Simulation summary

According to HSE03, the cubic Ra$_2$SrPtO$_6$(110) surface (space group Fm$\bar{3}$m, No. 225) (9.1 Å film) (remark: doubtful: it includes the strain energy of another functional's geometry) has a γ$_{surf}$ of 0.8 J/m2.

At the r2SCAN level, the monoclinic ordered GeS$_{0.4}$Se$_{0.2}$Te$_{0.4}$(010) surface (space group Cm, No. 8) (5.9 Å film) (remark: doubtful: it includes the strain energy of another functional's geometry) shows a γ$_{surf}$ of 0.3 J/m2.

According to HSE06, the (001) surface of CsLiPbSe2 (space group C2/m) (9.8 Å film) has a γ$_{surf}$ of 0.1 J/m2.

At the HSE06 level, the (100) surface of Cs2RhF4Cl2 (space group I4/mmm) (13.8 Å film) shows a γ$_{surf}$ of 0.1 J/m2.